First-principles data

According to r²SCAN, PbBiFeTiO6 in Imm2 has a unit-cell parameter a of 5.386 Å, a length of lattice vector b of 5.397 Å, a c-axis length of 9.170 Å, a D_calc of 7.673 g/cm3, an average nearest-neighbour interatomic distance of 1.980 Å and a minimum first-shell distance around Bi of 2.274 Å. At the GGA-PBE level, rock-salt TaC in Fm-3m shows a unit-cell parameter a of 4.479 Å, a D_calc of 14.27 g/cm3, an average nearest-neighbour interatomic distance of 2.239 Å, a minimum first-shell distance around C of 2.239 Å and a maximum distance from C to its first-shell neighbors of 2.239 Å. When it is measured, a = 4.455 Å (cubic) and the density is 14.65 g/cm³ (cubic, single crystal, 298 K). At the GGA-PBE level, monoclinic NaOH in P21/m (-1% uniaxial deformation along [100]) shows a unit-cell parameter a of 3.402 Å, a length of lattice vector b of 3.428 Å, a c-axis length of 5.990 Å, a D_calc of 1.981 g/cm3, an average nearest-neighbour interatomic distance of 1.427 Å and a minimum first-shell distance around Na of 2.335 Å. In experiments on unstrained NaOH (Cmcm), the density is 2.03 g/cm³. According to r2SCAN+D3(BJ), InGa3S4 in P3m1 (-1% isotropic strain within the (0001) plane) has a unit-cell parameter a of 3.606 Å, a c-axis length of 15.85 Å, a D_calc of 4.209 g/cm3, an average nearest-neighbour interatomic distance of 2.367 Å, a minimum first-shell distance around Ga of 2.333 Å and a maximum distance from Ga to its first-shell neighbors of 2.611 Å. At the GGA-PBE level, Mg4GeSiO8 in P3m1 (+3% isotropic strain within the (0001) plane) shows a unit-cell parameter a of 6.218 Å, a c-axis length of 4.855 Å, a D_calc of 3.329 g/cm3, an average nearest-neighbour interatomic distance of 1.837 Å, a minimum first-shell distance around Mg of 2.079 Å and a maximum distance from Mg to its first-shell neighbors of 2.370 Å. According to GGA-PBEsol, PbGeCSi in P3m1 (-3.6% isotropic strain within the (0001) plane) has a unit-cell parameter a of 3.681 Å, a c-axis length of 12.73 Å, a D_calc of 7.115 g/cm3, an average nearest-neighbour interatomic distance of 2.188 Å, a minimum first-shell distance around C of 1.868 Å and a maximum distance from C to its first-shell neighbors of 2.271 Å. At the r²SCAN level, PbSnTe2 in Pmma (+1% biaxial strain in the (001) plane) shows a unit-cell parameter a of 7.970 Å, a length of lattice vector b of 4.527 Å, a c-axis length of 7.658 Å, a D_calc of 6.986 g/cm3, an average nearest-neighbour interatomic distance of 3.239 Å and a minimum first-shell distance around Sn of 3.213 Å. At the PBE+D3(BJ) level, Sc2Se2Te in R3m (-0.5% biaxial strain in the (0001) plane) shows a unit-cell parameter a of 3.861 Å, a c-axis length of 28.45 Å, a D_calc of 5.093 g/cm3, an average nearest-neighbour interatomic distance of 2.723 Å, a minimum first-shell distance around Te of 2.797 Å and a maximum distance from Te to its first-shell neighbors of 2.797 Å. At the GGA-PBE level, Ba2TiSnO6 in P4mm (-1% isotropic strain within the (001) plane) shows a unit-cell parameter a of 5.724 Å, a c-axis length of 4.256 Å, a D_calc of 6.397 g/cm3, an average nearest-neighbour interatomic distance of 2.146 Å, a minimum first-shell distance around Ba of 2.863 Å and a maximum distance from Ba to its first-shell neighbors of 2.996 Å. According to GGA-PBEsol, MgLuIn3Tl3 in P-4m2 (+1% isotropic strain within the (001) plane) has a unit-cell parameter a of 4.585 Å, a c-axis length of 9.410 Å, a D_calc of 9.713 g/cm3, an average nearest-neighbour interatomic distance of 3.242 Å, a minimum first-shell distance around Tl of 3.242 Å and a maximum distance from Tl to its first-shell neighbors of 3.313 Å. According to GGA-PBEsol, nitratine (NaNO3) in R-3c (-0.75% isotropic strain within the (0001) plane) has a unit-cell parameter a of 5.075 Å, a c-axis length of 16.59 Å, a D_calc of 2.289 g/cm3, an average nearest-neighbour interatomic distance of 1.486 Å, a minimum first-shell distance around O of 1.261 Å and a maximum distance from O to its first-shell neighbors of 1.261 Å. Experimentally, unstrained NaNO3 (nitratite, R-3c) has a = 5.07, c = 16.829 Å. Experimentally, unstrained NaNO3 (soda-niter, R-3c) has a density of 2.261 g/cm³. At the GGA-PBE level, Co2NiAl in I4/mmm shows a unit-cell parameter a of 3.543 Å, a c-axis length of 7.283 Å, a D_calc of 7.394 g/cm3 and an average nearest-neighbour interatomic distance of 2.505 Å.